First-principles data

Q: What does HSE06@PBE give for BiSbSeTe2 (space group R3m) (remark: doubtful: the step to a band edge, which was taken from another method's bands, may not hold here)?
A: The theoretical electronic band gap is 0.0 eV.